{"formula": "bare TiN(100)", "case": "Si atom (in C4H12NSi; bonded to 2 H and N, and to N of the surface) of the adsorbed product of the step SiH2(NEt2)2 → SiH2(NEt2)* + NEt2*, coverage 0.86 per nm²", "xc": "r2SCAN+rVV10", "remark": "the program warned about the relaxation's electronic state; the product may have lower forms", "length of the shortest silicon–hydrogen bond [Å]": 1.49, "Si-H bond length (max) [Å]": 1.53, "bonded Si–N distance [Å]": 1.75, "r(Si_ads–N_surf) [Å]": 1.70, "z − z(top heavy atom of the adsorbate-free surface) [Å]": 1.8}